We ran HSE06 (relaxed in HSE06) on F_O in low-density a-InGaZnO₄ (5.24 g/cm³) (at an O site originally bonded to Ga at 1.82 Å, In at 2.15 Å, In at 2.19 Å) (remark: a learned potential made the glass; not checked against measurements; one site in one model) and found that its energy of the oxygen vacancy filling reaction with half a molecule of F₂ (defect charge 0 unfilled and +1 filled, Fermi level at the conduction band minimum, negative if favoured) is -4.65 eV and its energy of the oxygen vacancy filling reaction with half a molecule of F₂ (defect charge +2 unfilled and +1 filled, Fermi level at the conduction band minimum, negative if favoured) is -5.66 eV.